Calculated properties

orthorhombic NiZnAl₄ (space group No. 70) was studied in r2SCAN, where its density of states within about 0.4 eV of the Fermi level equals 0.288 states/eV per atom.

The point defect Sn_In in monoclinic Cu₄In (space group No. 15) (1 in 6) was studied in r2SCAN+D3(BJ)-ATM, where its density of states within about 0.4 eV of the Fermi level equals 0.283 states/eV per atom.